{"formula": "CH2CCCHCHCH* + O* → CH2CCCHCHC* + OH* on Rh(211)", "xc": "RPBE//rev-vdW-DF2", "remark": "not checked against measurements", "reaction energy E_rxn, non-interacting separate adsorbates [eV]": -0.44}
{"formula": "amorphous SiO2 with 4.1 OH per 100 Å² of surface", "case": "reaction OH* + EtSH → SEt* + H2O (EtSH = ethanethiol), 1.45 nm² supercell", "xc": "HSE06-D3(BJ)//r2SCAN+rVV10", "remark": "not checked against measurements; one patch of a glass that a learned potential made; the slab has a lower form", "reaction energy from the separated reactants to the adsorbed products [eV]": 0.33, "reaction energy to the fully separated products, referenced to the separated reactants [eV]": 0.39, "E_des of the gaseous product [eV]": 0.06}
{"formula": "silicon (100) surface in the 2×1 reconstruction with one fluorine atom at each end of every dimer", "case": "etch step (*Si)SnF3 + HF(g) → *SiH + SnF4(g) (HF breaking the last Sn-Si back bond; once the site has reacted with 2 F2; Sn in place of the reacting Si atom), 1.18 nm² surface cell", "xc": "RPBE//r2SCAN+rVV10", "remark": "not checked against measurements; may include the relief of strain in an etched pit", "E_rxn (non-interacting products minus non-interacting reactants) [eV]": -0.33, "reaction energy from separated reactants to adsorbed products [eV]": 0.74, "desorption energy E_des of the volatile product [eV]": -1.07}
{"formula": "amorphous hydrogenated silicon carbonitride (a-SiCN:H) containing 21 at.% hydrogen (Si46N32C26H28 model)", "case": "reaction Si-H + NH3 → Si-NH2 + H2 of one molecule with one Si-H bond, for a representative 1.48 Å bond between the Si under attack (bound to 1 H, 1 N, 2 C) and the leaving-group H (bound to 1 Si)", "xc": "r2SCAN on r2SCAN+rVV10 geometries", "remark": "the same calculation in r2SCAN+rVV10 missed its lab check on reaction energies; the glass is a bond-switching model; this glass's gap and easiest reactions may be those of defects", "reaction energy (relative to the gas-phase molecule and pristine glass, by-product in the gas phase, negative if exothermic) [eV]": 0.19}
{"formula": "reaction Mo(acac)* + O* → Mo(CH3C(O)CC(CH3)O)* + OH* on Mo(110)", "case": "acac: acetylacetonate", "xc": "optB88-vdW//rev-vdW-DF2", "remark": "this method puts whole depositions too far uphill", "reaction energy E_rxn, non-interacting separate adsorbates [eV]": 0.74}
{"formula": "the reaction CCHCHCHC* → CHCHCHC* + C* on Ni/Si-terminated NiSi(010) (axes b < a < c)", "xc": "r2SCAN+rVV10//rev-vdW-DF2", "remark": "not checked against measurements; the surface itself rearranges", "reaction energy E_rxn, non-interacting separate adsorbates [eV]": -0.48}
{"formula": "W(110)-(2×1)-O (0.5 ML, threefold hollow sites)", "case": "reaction Hf(NEtMe)4 → Hf(NEtMe)3* + NEtMe* (Hf(NEtMe)4 = tetrakis(ethylmethylamido)hafnium), 1.13 nm² supercell", "xc": "rev-vdW-DF2//r2SCAN+rVV10", "remark": "not checked against measurements", "reaction energy from the separated reactants to the adsorbed products [eV]": -2.86}
{"formula": "Zn–Cl bond scission of ZnCl* to Zn* + Cl* over Ru(0001)", "xc": "RPBE//rev-vdW-DF2", "remark": "this method puts whole depositions too far uphill", "reaction energy E_rxn, non-interacting separate adsorbates [eV]": -0.12}